Calculated properties

- monoclinic hafnium dioxide, Ba–W defect pair (Ba_Hf–W_Hf), q = -1, S = 1/2, approximately C1 symmetry: DD-PBE0 on HSE06 geometries net spin on all the Ba atoms 0.00 electrons, net spin on all the Hf atoms 0.03 electrons, net spin on all the O atoms 0.21 electrons, net spin on all the W atoms 0.76 electrons